Within r2SCAN, the (10-10) surface of Y3PdAl3Si2 [P-62m] (5.9 Å slab) is found to have a density of states within about 0.2 eV of the Fermi energy of 0.326 states/eV per atom.
The (010) surface of SrNiF4 [Cmc21] (7.2 Å film) was studied in r2SCAN (remark: not the ground state), where its E_surf equals 0.44 J m-2.
HfSnS4 [Pmc21] was studied in PET-OMAD-S+D3(BJ) (machine-learned potential), where its volume per atom equals 21.0 Å3/atom.
Within AM05, the (100) surface of CaRuP [P4/nmm] (12.1 Å film) is found to have a vacuum work function of 2.44 eV.
Within LDA, a free-standing 2D crystal of CrSCl [P3m1] (3 monolayers) is found to have a maximum atom-resolved spin moment of 2.713 μB, a spin-orbit-induced magnetic anisotropy energy (positive for an easy axis) of 0.025 meV/atom, a MAE per unit area of the film (positive for easy axis) of 0.381 mJ/m² and a local orbital moment on the most magnetic species of -0.014 μB.
Within PBEsol, a thin film exposing the (010) face of La6Ag5Al (thickness ≈ 8 Å, indexed as {110} in the underlying cubic cell, Mg substituted for the outermost Ag) is found to have an average nearest-neighbour interatomic distance of 3.206 Å, a z_max − z_min of the atomic positions of 5.901 Å and a distance from a substituted site to the nearest host atom in the film of 3.251 Å.
The (010) surface of IrGaAl4 [I41/amd] (6.3 Å slab) was studied in PBEsol, where its density of states within about 0.2 eV of the Fermi energy equals 0.482 states/eV per atom.
Within TM, the (0001) surface of MnFe3 [P63/mmc] (7.8 Å slab) is found to have a vacuum work function of 4.63 eV.
TiZr4In [P2/m] was studied in PBEsol, where its density of states within about 0.4 eV of the Fermi energy equals 1.266 states/eV per atom, its G_VRH equals 36.69 GPa, its VRH-averaged elastic modulus E equals 98.36 GPa, its Poisson's ratio (Voigt–Reuss–Hill average) equals 0.340, its longitudinal sound velocity vl (polycrystalline) equals 4.667 km s⁻¹ and its vt (polycrystal) equals 2.296 km s⁻¹.
Within r2SCAN, LaVNiP2 [I-4m2] is found to have a volume per atom of 17.4 Å3/atom.
Ge(C) (site 4 of 4) in ordered Ta1.75Nb0.25C [P3m1] (site fraction 1/16) was studied in LDA (remark: doubtful: it includes the strain energy of another functional's geometry), where its substitution energy equals 4.94 eV.
Within HSE06, Y6AsS5 [C2/m] is found to have a density of states within about 0.4 eV of the Fermi energy of 0.350 states/eV per atom.
Zn(Pt) in WPt4 [C2/m] (site fraction 1/24) was studied in r2SCAN, where its substitution energy equals -0.67 eV.
Within PBEsol, Pd(Cu) in SrCuTaS4 [P21/m] (site fraction 1/4) is found to have a total magnetic moment per cell of 1 μB and a maximum atom-resolved spin moment of 0.372 μB.
Within r2SCAN+SOC, V(Pt)^{0} (site 1 of 4) in Ca2Pt7ZnP3 [I-4m2] (26-site supercell, all Δμ = 0 relative to the elemental phases) (remark: doubtful: it includes the strain energy of another functional's geometry) is found to have a defect formation energy of 1.43 eV.
Within rVV10, Mg2SeI2 [P-3m1] is found to have a lowest q = 0 optical phonon frequency ν_opt (minus sign if imaginary) of 45.03 cm-1.
Pb3SnSe2Te2 [Cm] was studied in TM (remark: doubtful), where its electron effective mass m* equals 0.20 m_0.
HfTiRu [Cmcm] was studied in MS0 (remark: doubtful: it includes the strain energy of another functional's geometry), where its formation energy from the elements equals -0.53 eV atom⁻¹.
Zn(Al) (next to 6 Al, 3 Ta and 3 Ti) in Ti3Ta2Al2C3 [R3m] (site fraction 1/8) was studied in HSE06, where its density of states within about 0.4 eV of the Fermi energy equals 0.258 states/eV per atom.
The (11-20) surface of CuInO3 [R3m] (8.5 Å film) was studied in r2SCAN (remark: doubtful: the cells may differ in a second way, such as a distortion that only some of them made, so their differences needn't come from the stated change), where its E_surf equals 0.99 J m-2.
Na(Ta) in trirutile ZnTa2O6 (site fraction 1/8) was studied in BEEF-vdW (remark: doubtful: the moment doesn't fit the electron count, so bands are partly filled on this k-mesh), where its total magnetic moment per cell equals 1.703 μB and its maximum atom-resolved spin moment equals 0.429 μB.
ScZrNi2 [Fm-3m] was studied in PBEsol, where its bulk modulus equals 137 GPa.
A free-standing 2D crystal of VSn2Se6 [P-31m] (1-layer slab) was studied in rev-vdW-DF2, where its formation energy from the elements equals -0.32 eV atom⁻¹.
SnBiSe3 [R-3] was studied in EV93, where its strong-absorption onset (α = 10 μm⁻¹) equals 1.576 eV, its spectral reflectance at 589 nm equals 38.62 %, its real refractive index (589 nm) equals 4.149, its imaginary part of the refractive index at 589 nm equals 0.725, its real refractive index (193 nm) equals 1.413 and its imaginary part of the refractive index at 193 nm equals 1.860.
Nb4WSi3 [I4/mcm] was studied in HSE06, where its calculated band gap Eg equals 0.00 eV.
Within rev-vdW-DF2, the (110) surface of Ba4PoI4 [C2/m] (9.2 Å slab) is found to have an electron affinity (EA) of 2.72 eV.
Within HSE06, the (001) surface of Au2Cu13 [P-1] (11.0 Å film) (remark: doubtful: it includes the strain energy of another functional's geometry) is found to have an E_surf of 1.41 J m-2.
FrVTe2 [C2/c] was studied in v2-sregTM, where its maximum atom-resolved spin moment equals 1.935 μB.
Within HSE12s, rock-salt InAs is found to have a density of states within about 0.4 eV of the Fermi energy of 0.493 states/eV per atom.
The (11-20) surface of HfPd4Al3 [R-3m] (6.6 Å film) was studied in r2SCAN, where its density of states within about 0.2 eV of the Fermi energy equals 0.401 states/eV per atom.
The (10-10) surface of Ti2Co3Ge [P63/mmc] (8.3 Å film) was studied in HISS, where its calculated band gap Eg equals 0.00 eV.
Within TASK, the (100) surface of Bi2Se2Te [Immm] (12.7 Å slab) is found to have an E_vac − E_VBM of 5.38 eV.